Simulation summary

We ran r2SCANh on Ti2VO6 (P42/m) and found that its calculated band-gap energy is 2.20 eV.
When RbAsS2 (C2/c, monoclinic) is calculated with HSE06, the calculated band-gap energy is 2.93 eV.
We ran HSE06 on PbGeTeSe (Pmn21, orthorhombic) and found that its calculated band-gap energy is 0.91 eV.
We ran r2SCANh on Ga5Al5Sb8As2 (P2, monoclinic) and found that its calculated band-gap energy is 1.55 eV.